* ZrO2 in the monoclinic P21/c phase, Al substituting on 6.25% of cation sites and Cl on 3.12% of anion sites, unstressed, disorder represented by a single Zr30Al2O62Cl2 quasirandom cell: r2SCAN+rVV10 effective coordination number of Cl 2.8, mean interatomic distance from Cl to its bonded neighbors 2.407 Å